{"formula": "loss of one H atom from adsorbed CH3CHO to the W(110) surface, leaving CH3CO* and H*", "xc": "rev-vdW-DF2", "remark": "this method missed its lab check", "Ea from the adsorbed reactant [eV]": 0.23, "transition-state energy relative to the gas-phase reactant [eV]": -1.98}
{"formula": "loss of one H atom from adsorbed CCHCHCHCHC to the Ru(0001) surface, leaving CCHCHCCHC* and H*", "xc": "harmonic transition-state theory on RPBE//rev-vdW-DF2", "log10 of the forward rate coefficient in s⁻¹ at 200 °C": 8.0, "log10 of the forward rate coefficient in s⁻¹ at 300 °C": 8.9, "log10 of the forward rate coefficient in s⁻¹ at 400 °C": 9.6, "lg(k_rev/s⁻¹) at 300 °C, site-normalised, unit coverages": 5.7}
{"formula": "amorphous In-Ga-Zn oxide (In:Ga:Zn = 1:1:4)", "case": "84 O atoms, defect-free, quenched sample 3", "xc": "r2SCAN with semicore states", "remark": "such values missed their lab check; a learned potential made the glass", "mean absolute ¹⁷O quadrupolar coupling constant C_Q over all sites [MHz]": 3.08, "average absolute nuclear quadrupole coupling constant (C_Q) of ¹⁷O for the 21 sites with 3-fold metal coordination [MHz]": 4.63, "average absolute nuclear quadrupole coupling constant (C_Q) of ¹⁷O for the 63 sites with 4-fold metal coordination [MHz]": 2.57}
{"formula": "a-HfO2 with a surface OH coverage of 6.7 per nm²", "case": "MoCl5 adsorbed on a full inhibitor layer of ethanol (bound by EtOH + OH* → C2H5O* + H2O; 5.9 per nm²), supercell area of 1.19 nm²", "xc": "r2SCAN+rVV10", "remark": "not checked against measurements; one patch of a glass that a learned potential made", "adsorption energy of the intact molecule, negative when bound [eV]": -0.69}
{"formula": "SiO2 on Si(001) (model 2)", "case": "O atom (bonded to 2 Si at 1.62 Å with an angle of 171°; 2.2 Å from the defect's centre; 2.0 Å into the amorphous SiO2 from the interface) at an O vacancy (charge 0; 1.4 Å into the amorphous SiO2 from the interface) in a stack", "xc": "HSE06 ΔSCF", "remark": "atoms' shifts narrowly missed their lab check; one small model of the interface", "O 1s core-level shift relative to the same atom in the defect-free structure [eV]": -0.21}
{"formula": "clean Mo(110) single-crystal surface", "case": "ordered monolayer of the thiol C10H5F17S (R-SH → RS* + ½ H2, R = 1H,1H,2H,2H-perfluorodecyl), 2.86 molecules/nm², 1 per cell", "xc": "BEEF-vdW on rev-vdW-DF2 geometries", "remark": "this kind of calculation missed its lab check; such changes were mostly too negative", "work-function modification Δϕ due to the coating [eV]": -0.03}
{"formula": "amorphous phase of In-Ga-Zn-O with 4:1:1 cation stoichiometry", "case": "O atom (neighbours In at 2.06 Å (which has 6 O), In at 2.08 Å (6 O), In at 2.11 Å (6 O)), pristine, quenched model 3, 1 eV broadening, energies calibrated against the measured ZnO peak", "xc": "r2SCAN with half a core hole", "remark": "such values missed their lab check; a learned potential made the glass", "leading-edge position of the O K-edge XAS at σ_abs = 0.25 Mb [eV]": 531.14, "O K-edge absorption centroid position in the 528–548 eV window [eV]": 538.47, "E_peak (O K-edge XAS, peak 1 of 2) [eV]": 533.3, "O K-edge absorption peak energy (2nd of 2 peaks) [eV]": 539.5}
{"formula": "an O vacancy holding one H in amorphous InGaZnO4 of low density (5.53 g/cm³)", "case": "mean over sites, Fermi level at the conduction band minimum, against ½O2 and ½H2", "xc": "HSE06 (relaxed in HSE06)", "remark": "a learned potential made the glass; not checked against measurements", "E_form, charge state +1 [eV]": 3.09}
{"formula": "cyclo[C(CH2CH3)(SiH3)CHCHCHCH] adsorbed on Ni/Si-terminated NiSi(111)", "xc": "r2SCAN+rVV10//rev-vdW-DF2", "remark": "the same calculation in rev-vdW-DF2 missed its lab check; some starts fell apart, so it may be short-lived", "E_ads (negative if bound) [eV]": -2.06, "formation energy relative to CH4(g), SiH4(g) and H2(g) [eV]": 6.10}
{"formula": "isolated neutral Ga–Rb atom pair", "case": "μ < 0 if Rb is δ−, lowest-energy electronic solution found", "xc": "scalar-relativistic r2SCAN", "permanent dipole moment (PDM) at R = 2 Å [D]": 7.22, "permanent dipole moment (PDM) at R = 2.2 Å [D]": 7.37, "permanent dipole moment (PDM) at R = 2.4 Å [D]": 7.67, "permanent dipole moment (PDM) at R = 2.6 Å [D]": 8.11, "permanent dipole moment (PDM) at R = 2.8 Å [D]": 8.67}
{"formula": "bare TiN(100)", "case": "bis(ethylcyclopentadienyl)ruthenium adsorbed on a full inhibitor layer of chlorotrimethylsilane (bound by SiMe3Cl → SiC3H9* + Cl*; 2.2 per nm²), less one molecule per cell,, 1.78 nm² cell, gas at 10 Pa", "xc": "transition-state theory on r2SCAN+rVV10", "remark": "not checked against measurements; with estimated vibrations", "log10 of the fractional coverage of physisorbed or chemisorbed intact molecules in equilibrium with the gas at 250 °C, not counting reactions": -0.2}
{"formula": "a-SiO2 with a surface OH coverage of 4.1 per nm²", "case": "MoO2Cl2 adsorbed on a full inhibitor layer of 2,2,6,6-tetramethyl-3,5-heptanedione (enol) (bound by Hthd + OH* → C11H19O2* + H2O; 1.4 per nm²), less one molecule per cell,, supercell area of 1.45 nm²", "xc": "transition-state theory on ωB97M-V//r2SCAN+rVV10", "remark": "not checked against measurements; one patch of a glass that a learned potential made; the slab has a lower form; with estimated vibrations", "molecular desorption activation energy from the local Arrhenius slope at 400 °C [eV]": 0.98, "log10(k_des/s⁻¹) for molecular desorption at 250 °C": 8.4, "log10(k_des/s⁻¹) for molecular desorption at 400 °C": 10.6, "log10(k_des/s⁻¹) for molecular desorption at 550 °C": 11.9}
{"formula": "a-Al2O3 with a surface OH coverage of 7.2 per nm²", "case": "reaction [C6H5S]* + MoCl5 → Cl* + [C6H5S]MoCl4 at a full inhibitor layer of benzenethiol (bound by PhSH + OH* → C6H5S* + H2O; 2.7 per nm²), supercell area of 1.11 nm²", "xc": "optB88-vdW//r2SCAN+rVV10", "remark": "not checked against measurements; one patch of a glass that a learned potential made; the slab has a lower form", "reaction energy including product desorption, relative to the separated reactants [eV]": -0.57}
{"formula": "the gas-phase reaction MoCl5 + SiH3NHSiH3 → Mo(N(SiH3)2)Cl4 + HCl", "case": "second reactant: a molecular model of an imide bridge; surface modeled: silicon nitride", "xc": "transition-state theory with Eckart tunneling on PBE0-D3(BJ)//ωB97X-D3(BJ) (ωB97X-V for some structures)", "remark": "not checked against measurements", "log₁₀ of the second-order rate constant (cm³ molecule⁻¹ s⁻¹) in the infinite-pressure limit at 100 °C": -19.6, "log₁₀ of the second-order rate constant (cm³ molecule⁻¹ s⁻¹) in the infinite-pressure limit at 200 °C": -18.8, "log₁₀ of the second-order rate constant (cm³ molecule⁻¹ s⁻¹) in the infinite-pressure limit at 300 °C": -18.3, "log₁₀ of the second-order rate constant (cm³ molecule⁻¹ s⁻¹) in the infinite-pressure limit at 400 °C": -17.8}
{"formula": "bare Si(100) in the p(2×2) buckled-dimer reconstruction", "case": "N atom (bonded to 3 Si, and to Si of the surface) of intact adsorbed trisilylamine, surface concentration Γ = 0.85 nm⁻²", "xc": "PBEsol ΔSCF on r2SCAN+rVV10 geometries", "remark": "not checked against measurements; at best metastable, as a reacted form is lower", "XPS chemical shift of N 1s vs. N bonded to 3 Si in SiH3(NSi2H6)(g) [eV]": 0.16}
{"formula": "vacancy-compensated Er-doped Hf0.5Zr0.5O2 (monoclinic, P21/c) with 6.25% Er on cation sites and 1.56% vacancies on O sites", "case": "polar-phase (001) in-plane lattice, ε∥ = +2%, this phase in its lowest-energy epitaxial orientation, single quasirandom Hf15Zr15Er2O63 supercell", "xc": "LDA", "remark": "not checked against measurements", "average low-frequency dielectric constant at constant strain": 17.9, "static out-of-plane κ at fixed strain, long and twofold axes in the film plane": 20.2, "average ion-clamped dielectric constant ε∞": 5.03, "smallest principal static relative permittivity, strain-clamped": 15.4, "intermediate principal clamped static permittivity ε^S": 18.2, "maximum principal value of the clamped static dielectric tensor (constant strain)": 20.2}
{"formula": "a 4-atom Ir cluster on bare IrO2(110)", "case": "lowest form found, unreacted with the surface", "xc": "r2SCAN+rVV10", "remark": "this method missed its lab check; may include a change of the surface itself; the thin slab distorts", "Eb = [n E_adatom/slab − E_cluster/slab − (n − 1) E_slab]/n [eV]": 1.57, "dissociation energy for loss of one atom as an isolated adatom [eV]": 2.75, "energy per atom above the bulk-metal reference [eV]": 1.61, "per-atom atomisation energy of the adsorbed cluster into gas-phase atoms, leaving the clean slab [eV]": 5.97, "reaction energy for dissociation into adsorbed fragments of 2 and 2 atoms [eV]": 2.31}
{"formula": "β-Si3N4(0001) surface terminated with 6.0 OH nm⁻² and 6.0 NH nm⁻²", "case": "reaction O-H* + Ru(EtCp)2 → O-Ru(EtCp)* + EtCpH (Ru(EtCp)2 = bis(ethylcyclopentadienyl)ruthenium) at a full inhibitor layer of (dimethylamino)trimethylsilane (bound by SiMe3(NMe2) + H* → SiC3H9* + C2H7N; 2.0 per nm²), surface cell area 1.50 nm², p = 10 Pa", "xc": "transition-state theory on ωB97M-V//r2SCAN+rVV10", "remark": "not checked against measurements; an unconfirmed saddle; the slab has a lower form; with estimated vibrations", "Arrhenius activation energy Ea with the adsorbed state as initial state, T = 250 °C [eV]": 3.58, "log k (base 10, k in s⁻¹) for the surface reaction from the adsorbed state at 250 °C": -21.4, "log10(k_rev/s⁻¹) at 250 °C": 10.3, "log10 of the reaction probability at 250 °C": -33.6}
{"formula": "cubic indium oxide", "case": "complex of N incorporated on the O sublattice and a F interstitial defect, charge -1, spin 1/2, about C1 symmetry, nucleus: In with 5 O at 2.12 to 2.27 Å and 1 F at 2.22 Å, 2.57 Å from the atom with the most spin", "xc": "DD-PBE0 on HSE06 geometries", "remark": "a lower, rearranged state exists; the isotropic part lacks core polarization", "Fermi contact hyperfine parameter a of ¹¹⁵In [MHz]": -182, "anisotropic ¹¹⁵In hyperfine interaction constant b (A∥ = a + 2b) [MHz]": 12.1}
{"formula": "zincblende Si0.5Ge0.5", "case": "complex of Ga incorporated on the Si sublattice and a vacant Si site, ordered alloy, total magnetic moment 1 μB for q = -2 and 0 μB for q = -3", "xc": "r²SCAN", "remark": "the same atoms are lower as another defect; the pair isn't bound at some charges; one charge would lose its carrier to a band; such barriers missed their lab check, and real ones can be far lower", "classical activation energy for electron capture at charge -2, from the CC diagram [eV]": 0.08, "Marcus barrier for conduction-band electron capture by the -2 charge state [eV]": 0.09, "Marcus barrier for valence-band hole capture by the -3 charge state [eV]": 1.28}
{"formula": "gas-phase dissociation SnH2(thf) → SnH2 + THF", "case": "thf: tetrahydrofuran", "xc": "CCSD(T)//ωB97X-D3(BJ)", "remark": "not checked against measurements", "energy required to break the bond at T = 0 K [eV]": 0.74}
{"formula": "O vacancy holding two H in amorphous In-Ga oxide (In:Ga = 1:1)", "xc": "HSE06 (relaxed in HSE06)", "remark": "a learned potential made the glass; not checked against measurements", "std. dev. over sites of the min. single-hop barrier height, 2 H on metals → H on metal + OH, q = 0 [eV]": 0.14, "σ of the lowest single-hop Em over sites (H transfer from metal to metal, charge 0) [eV]": 0.57}
{"formula": "fragmentation of gaseous BN⁺ to N⁺ and neutral B", "case": "parent molecule: boron mononitride", "xc": "ωB97M-V//ωB97X-D3(BJ)", "remark": "not checked against measurements", "energy change on dissociation at 0 K [eV]": 7.97}
{"formula": "gas-phase reaction HN(CH3)2 → CH3NHCH2 + H", "xc": "a collision-limit estimate on ωB97M-V//PBE0-D3(BJ) with Lindemann falloff", "remark": "not checked against measurements", "log10 of an upper bound on the rate constant in s⁻¹ at 300 °C, in 100 Pa of N2": -17.4}